formula; space group; method; remark; result
Zr2PbGeS6Se2; Cm; HSE06+D3(BJ); -; hole mass (harmonic mean over directions) 0.398 m_e
HgZn5Se2Te4; P3m1; DFT-LDA; doubtful: the gap is so narrow that the bands may be inverted; hole mass (harmonic mean over directions) 0.130 m_e
Br5 Cl1 Cs6; P-62m; r2SCAN meta-GGA; doubtful; hole mass (harmonic mean over directions) 2.065 m_e
As2 Ge1 Sb2 Si1 Zn2; C2; HSE06 hybrid DFT; -; "hole mass (harmonic mean over directions) 0.136 m_e; energy of mixing from Zn2GeSiAs4 and Zn2GeSiSb4 in the I-4 structure 31.87 meV/atom"
LiHfPtAl; F-43m; TASK; -; hole mass (harmonic mean over directions) 0.679 m_e
Cs4 Li2 Na2 Se3 Te1; Fmm2; r2SCAN meta-GGA; -; "hole mass (harmonic mean over directions) 1.038 m_e; highest zone-centre vibration of the computed cell 282.4 cm⁻¹; energy of mixing from Cs2NaLiTe2 and Cs2NaLiSe2 in the P-4m2 structure 9.488 meV/atom"
Ba1 Br6 Cd1 Sr1; Imm2; r²SCAN+SOC; doubtful; hole mass (harmonic mean over directions) 1.238 m_e
H1 S2 Ta1; R3m; rVV10; -; "hole mass (harmonic mean over directions) 0.994 m_e; shear modulus (Hill average) 34.72 GPa; Young's modulus (Hill average) 87.29 GPa; elastic constant C11 224.5 GPa; elastic constant C12 71.13 GPa"
Ba7 Ca1 O8; P-6m2; PBEsol+D3(BJ); -; hole mass (harmonic mean over directions) 0.736 m_e
In2 N5 Sc2 Y1; R3m; DFT (PBEsol); -; "hole mass (harmonic mean over directions) 0.409 m_e; shear modulus (Hill average) 107.1 GPa; Young's modulus (Hill average) 270.2 GPa; elastic constant C11 364.6 GPa; elastic constant C12 112.8 GPa"
Ga1 In1 O8 Sb2; P-1; GAM; -; hole mass (harmonic mean over directions) 1.595 m_e
Ag1 Br8 Cu1 Ga2; C2; PBEsol+D3(BJ); doubtful; hole mass (harmonic mean over directions) 2.033 m_e
Li2ZnSi; F-43m; SCAN; -; hole mass (harmonic mean over directions) 0.113 m_e
Br1 Ca1 N1 Sr1; P-3m1; r²SCAN+rVV10+SOC; doubtful; hole mass (harmonic mean over directions) 4.435 m_e
Na3 S2 Se2 Ta1; Fmm2; DFT-LDA; -; hole mass (harmonic mean over directions) 0.666 m_e
Al2B3N4P; Imm2; TASK; doubtful; hole mass (harmonic mean over directions) 0.384 m_e
Ca1 Cl1 N1 Sr1; R3m; HLE17; doubtful; hole mass (harmonic mean over directions) 3.458 m_e
Ca6SnO8; Fm-3m; r²SCAN+D3(BJ); -; hole mass (harmonic mean over directions) 1.127 m_e
Cs1 Na2 O6 Rb1 Ti1 Zr1; Amm2; HLE16; doubtful; hole mass (harmonic mean over directions) 2.402 m_e
Ga1 In3 S3 Se1; Pm; TASK; -; hole mass (harmonic mean over directions) 0.814 m_e
CsRb4I5; Immm; HSE12s; -; "hole mass (harmonic mean over directions) 1.262 m_e; shear modulus (Hill average) 4.98 GPa; Young's modulus (Hill average) 12.78 GPa; Poisson's ratio (Hill average) 0.283; longitudinal speed of sound in a polycrystal 2.174 km/s; transverse speed of sound in a polycrystal 1.196 km/s"
F6 Hg1 Pd1; R-3; r²SCAN+rVV10; doubtful; hole mass (harmonic mean over directions) 2.726 m_e
Ag2 Ca1 S4 Si1; I222; DFT-LDA; doubtful: the gap is so narrow that the bands may be inverted; hole mass (harmonic mean over directions) 0.332 m_e
K2NaNbSe4; I-42m; DFT (PBEsol); -; "hole mass (harmonic mean over directions) 0.790 m_e; shear modulus (Hill average) 3.99 GPa; Young's modulus (Hill average) 11.17 GPa; elastic constant C11 39.66 GPa; elastic constant C12 7.59 GPa"
C5 Sn3 Ti2; P3m1; r2SCAN meta-GGA; -; hole mass (harmonic mean over directions) 0.427 m_e
Mg4S3O5; R3; r²SCAN+D3(BJ)-ATM; -; "hole mass (harmonic mean over directions) 1.949 m_e; highest zone-centre vibration of the computed cell 771.1 cm⁻¹; energy of mixing from MgO2 and MgS2 in the Pa-3 structure 43.57 meV/atom"
HfSnPtSe5S; P1; BEEF-vdW; doubtful; hole mass (harmonic mean over directions) 0.494 m_e
Pb5 S3 Te2; I-4m2; MVS; -; hole mass (harmonic mean over directions) 0.326 m_e
In4GaAs5; I-4; r2SCAN meta-GGA; doubtful: the gap is so narrow that the bands may be inverted; hole mass (harmonic mean over directions) 0.042 m_e
La1 Na2 S3 Sc1 Se1; Pm; AM05; -; hole mass (harmonic mean over directions) 0.598 m_e
As3 Cd2 K1 Mg2; R-3m; r2SCAN meta-GGA; -; hole mass (harmonic mean over directions) 0.119 m_e
Ra2MgCaSe4; P2/m; WC; -; hole mass (harmonic mean over directions) 0.335 m_e